When one impact of a neutral 15 eV He atom on pristine W(100) (normal incidence, impact parameters 0.53 Å to top-layer W and 1.73 Å to W at depth 1.5 Å, slab at 0 K, depth measured from the topmost host atom, positive inward) is calculated with r²SCAN molecular dynamics (remark: one trajectory, not a mean), the kinetic energy of the projectile at t = 0.5 fs is 14.97 eV, the kinetic energy of the projectile at t = 2.9 fs is 14.91 eV, the kinetic energy of the projectile at t = 5.3 fs is 14.76 eV, the kinetic energy of the projectile at t = 7.8 fs is 13.63 eV, the kinetic energy of the projectile at t = 10.5 fs is 2.90 eV and the kinetic energy of the projectile at t = 11.5 fs is 4.24 eV. When one impact of a neutral 15 eV Ar atom on Si(100)-(2×1), with one Br on each dimer atom (incident along the normal, aimed at a point 0.1 Å from the middle of the widest gap between the top atoms, on a line that passes 1.90 Å from Si 1.2 Å below the top and 0.15 Å from Si 2.5 Å below the top, slab at 0 K, at the moment of the greatest force on the projectile) is calculated with r²SCAN molecular dynamics (remark: the total energy wasn't well conserved; one trajectory, not a mean), the projectile KE is 3.54 eV. When one impact of a neutral 14.3 eV Xe atom on pristine Pt(111) (θ$_i$ = 45° from the normal, impact parameters b$_1$ = 1.69 Å and b$_2$ = 0.41 Å (both top-layer Pt), T$_s$ = 0 K, depth = 0 at the topmost host atom, negative above) is calculated with r²SCAN molecular dynamics (remark: one trajectory, not a mean), the kinetic energy of the projectile at t = 1.3 fs is 14.37 eV, the kinetic energy of the projectile at t = 16.5 fs is 14.40 eV, the kinetic energy of the projectile at t = 30.6 fs is 14.41 eV, the kinetic energy of the projectile at t = 44.8 fs is 14.31 eV, the kinetic energy of the projectile at t = 59 fs is 13.61 eV and the kinetic energy of the projectile at t = 74.2 fs is 10.45 eV. We ran r²SCAN molecular dynamics on one impact of a neutral 15 eV Ar atom on fluorinated monoclinic HfO$_2$(-111) at a coverage of 18.3 F nm⁻² (incident along the normal, aimed at a point 0.1 Å from the highest Hf atom, on a line that passes 0.54 Å from F 1.8 Å above the top and 0.10 Å from Hf at the top, slab at 0 K, at the moment of the greatest force on the projectile) (remark: the total energy wasn't well conserved; one trajectory, not a mean) and found that its projectile KE is 7.54 eV. We ran r²SCAN molecular dynamics on one impact of a neutral 14 eV Ar atom on graphite(0001) (incident at 60° from the normal, on a line that passes 1.62 Å from C at the top and 0.99 Å from C at the top, slab at 0 K, depths below the host's highest atom, negative above it) (remark: one trajectory, not a mean) and found that its kinetic energy of the projectile at t = 1.3 fs is 14.03 eV, its kinetic energy of the projectile at t = 9.2 fs is 13.99 eV, its kinetic energy of the projectile at t = 17.1 fs is 13.85 eV, its kinetic energy of the projectile at t = 25.1 fs is 13.37 eV, its kinetic energy of the projectile at t = 33.3 fs is 12.20 eV and its kinetic energy of the projectile at t = 42 fs is 10.74 eV.